Calculations on trigonal Zr4Ge2CN in P-3m1 with PET-OMat-S (machine-learned potential) yield a formation energy of -1.0 eV per atom.
With PBEsol, we obtain for Mo2ZrN in Cmmm a volume of 14 Å³ per atom.
Calculations on Nb3Mo5 in Cmmm with r²SCAN+SOC yield a formation energy of -0.1 eV per atom.
With r²SCAN, we obtain for NaRb2TlBr6 in R-3 (remark: doubtful) a hole mass (harmonic mean over directions) of 2.254 m_e.
With PBEsol, we obtain for trigonal Cs3H2F in P-3m1 an elastic constant C13 of 9.69 GPa, an elastic constant C33 of 22.42 GPa, an elastic constant C44 of 11.18 GPa, a Poisson's ratio (Hill average) of 0.247, a longitudinal speed of sound in a polycrystal of 2.498 km/s and a transverse speed of sound in a polycrystal of 1.448 km/s.
Calculations on ZrPt4Sn in F-43m with HSE06 yield a volume of 17 Å³ per atom.
Calculations on rhombohedral Ba2SrIn3Sn3H3 in R3 with PBE0+SOC yield a bulk modulus of 38 GPa.
With r²SCAN, we obtain for tetragonal TiIrRhIn in I-4m2 (remark: without LO-TO splitting) a highest zone-center phonon of 241 cm⁻¹.
With DD-PBE0, we obtain for rhombohedral RbYSe2 in R-3m (cell parameters taken from RbScSe2) a calculated smallest direct gap of 3.442 eV.
With r²SCAN+D3(BJ), we obtain for monoclinic BiSb3S4Te2 in Cm a formation energy of -0.3 eV per atom.
Calculations on WVIr2 in P4/mmm with PBEsol yield an elastic constant C13 of 237.0 GPa, an elastic constant C33 of 506.0 GPa, an elastic constant C44 of 201.7 GPa, a Drude plasma energy (mean over directions) of 7.161 eV, a Drude plasma energy (in the basal plane) of 7.514 eV and a Drude plasma energy (along c) of 6.395 eV.
Calculations on tetragonal GdSnN in P4/nmm with HSE06 yield a lowest optical phonon at the zone centre (negative if imaginary) of 19.10 cm⁻¹.